- a-InGaZnO4 (low density, 5.53 g/cc), O atom (bonded to 2 In and 1 Zn; 3.94 Å from the defect) at interstitial H (charge +1; as a hydroxyl; nearest metals Zn at 2.5 Å, Ga at 2.7 Å, In at 2.8 Å, Zn at 2.9 Å and Zn at 3.0 Å): LAK on r2SCAN geometries (remark: such values missed their lab check; a learned potential made the glass) ¹⁷O quadrupole coupling constant (C_Q) 4.59 MHz